Simulation summary

crystal	space group	theory	remark	highest optical phonon frequency at Γ [cm^-1]
BeSe4TeZn4	R3m, no. 160	MACE-MPA-0+D3(BJ) (machine-learned potential)	without LO-TO splitting	525
SnHg3S4 (tin mercury sulfide)	P-43m, no. 215	MACE-MPA-0 (machine-learned potential)	without LO-TO splitting	226
Sr4Ir4Ga2SiGe	I4mm	PET-OMat-S (machine-learned potential)	without LO-TO splitting	366
Mn-Ni compound Mn4Ni5	I4/mmm, no. 139	MEAM (force field)	not the ground state; without LO-TO splitting	252